First-principles data

Crystal	System	Method	Remark	q_O (IAO, ground state) [e]
nitrided Si(001)/SiO<sub>2</sub> stack	O atom (bonded to 2 Si at 1.63 to 1.65 Å with an angle of 168°; 2.9 Å from the defect's centre; 1.3 Å into the amorphous SiO2 from the interface) at a regular Si-Si bond with added N (charge 0; spin moment 1 μB; 1.2 Å into the Si from the interface) in a stack	HSE06	one small model of the interface	-0.89
amorphous SiO2 on amorphous InGaZnO4	O atom (bonded to 1 Ga at 1.97 Å and 2 In at 2.10 to 2.11 Å; 2.4 Å from the defect's centre; 1.4 Å into the amorphous InGaZnO4 from the interface) at an O vacancy (charge +2; 2.2 Å into the amorphous InGaZnO4 from the interface) in a stack	HSE06	one small model of the interface; includes a wider rearrangement of the stack; an unsure alignment; the defect has rebonded away from its first site	-0.84